Simulation summary

transition-state theory with Eckart tunneling on PBE0-D3(BJ)//ωB97X-D3(BJ) gives the vapor-phase conversion of In(CH3)3 and SiH2Cl2 into In(CH3)2Cl and SiH2ClCH3 by exchange of ligands (remark: not checked against measurements) a log10 of the bimolecular rate constant in cm³/(molecule·s) at 100 °C (high-pressure limit) of -25.1, a log10 of the bimolecular rate constant in cm³/(molecule·s) at 200 °C (high-pressure limit) of -23.1, a log10 of the bimolecular rate constant in cm³/(molecule·s) at 300 °C (high-pressure limit) of -21.7 and a log10 of the bimolecular rate constant in cm³/(molecule·s) at 400 °C (high-pressure limit) of -20.7.
transition-state theory with Eckart tunneling on CCSD(T)//ωB97X-D3(BJ) gives the gas-phase reaction NbF5 + HCl → NbClF4 + HF (remark: the same calculation in ωB97M-V missed its lab check on rates; its basis overbinds saddles with such heavy atoms, so the barrier is probably too low) a log10 of the bimolecular rate constant in cm³/(molecule·s) at 100 °C (high-pressure limit) of -17.2, a log10 of the bimolecular rate constant in cm³/(molecule·s) at 200 °C (high-pressure limit) of -16.3, a log10 of the bimolecular rate constant in cm³/(molecule·s) at 300 °C (high-pressure limit) of -15.6 and a log10 of the bimolecular rate constant in cm³/(molecule·s) at 400 °C (high-pressure limit) of -15.2.
transition-state theory with Eckart tunneling on ωB97M-V//ωB97X-D3(BJ) gives the vapor-phase conversion of HfCl4 and SiH2I2 into HfCl3I and SiH2ClI by exchange of ligands (remark: not checked against measurements) a log10 of the bimolecular rate constant in cm³/(molecule·s) at 100 °C (high-pressure limit) of -26.4, a log10 of the bimolecular rate constant in cm³/(molecule·s) at 200 °C (high-pressure limit) of -24.0, a log10 of the bimolecular rate constant in cm³/(molecule·s) at 300 °C (high-pressure limit) of -22.4 and a log10 of the bimolecular rate constant in cm³/(molecule·s) at 400 °C (high-pressure limit) of -21.2.
transition-state theory with Eckart tunneling on CCSD(T)//ωB97X-D3(BJ) predicts that the gas-phase reaction NH3 + SiF(OSiH3)3 → HF + Si(NH2)(OSiH3)3 (second reactant: a molecular model of a fluoride; surface modeled: silica) (remark: not checked against measurements) has a log10 of the bimolecular rate constant in cm³/(molecule·s) at 100 °C (high-pressure limit) of -29.4, a log10 of the bimolecular rate constant in cm³/(molecule·s) at 200 °C (high-pressure limit) of -26.2, a log10 of the bimolecular rate constant in cm³/(molecule·s) at 300 °C (high-pressure limit) of -24.0 and a log10 of the bimolecular rate constant in cm³/(molecule·s) at 400 °C (high-pressure limit) of -22.4.